According to PET-OMat-S (machine-learned potential), BeCd3S2Te2 in R3m has a compression modulus of 46 GPa.
At the SCAN level, CrSi2 in P4/mmm (remark: not the ground state) shows a D(E) averaged from about 0.2 eV below to about 0.2 eV above EF of 0.243 states/eV per atom, an average electron speed at the Fermi level of 5.382 10⁵ m/s, a near-EF spin polarization of -65.01 % and a highest spin magnetic moment among all atomic sites of 1.816 Bohr magnetons.
At the DFT (LDA) level, GeRe in P213 shows a mean atomic volume of 14.3 Å³ per atom.
At the DFT (r2SCAN) level, Ag4SbSn in C2/m (remark: doubtful: the cells may differ in a second way, such as a distortion that only some of them made, so their differences needn't come from the stated change) shows a D(E) averaged from about 0.2 eV below to about 0.2 eV above EF of 0.253 states/eV per atom, a direction-averaged ωp of 5.524 eV and a direction-averaged ρλ of 16.38 10⁻¹⁶ Ω m².
At the SevenNet-0 (machine-learned potential) level, FeRuSi8 in Cmmm shows an E_f of -0.28 eV/atom.
At the hybrid DFT (HSE06) level, Al4As6GaIn in P3m1 shows a computed electronic band gap of 1.39 eV.
According to DFT (PBEsol), CuHf2In in P4/mmm has a D(E) averaged from about 0.2 eV below to about 0.2 eV above EF of 0.693 states/eV per atom, an average electron speed at the Fermi level of 3.270 10⁵ m/s, a G_VRH of 44.29 GPa, an E_VRH of 118.5 GPa, a stiffness matrix element C11 of 172.1 GPa and a stiffness matrix element C12 of 79.97 GPa.
At the hybrid DFT (HSE06) level, Hf2Pd3Pt3 in Fmmm shows an E_f of -1.17 eV/atom.
At the rVV10 level, Ga2InSe2Te in P3m1 (+3.6% (0001) biaxial strain) shows a lowest zone-center optical phonon frequency (negative if imaginary) of 16.84 cm-1.
At the OFR2 level, Hf2PtV3 in R-3m (ε_[0001] = -0.75%, uniaxial) shows a mean atomic volume of 16.0 Å³ per atom.
At the DFT (r2SCAN) level, Cd5S4Se in R3m (at a pressure of 8 GPa) (remark: without LO-TO splitting) shows a highest phonon wavenumber at q = 0 (without LO–TO splitting) of 339 cm-1.
According to r²SCAN+D3(BJ), SeO2 in Aea2 has a lowest zone-center optical phonon frequency (negative if imaginary) of -33.61 cm-1.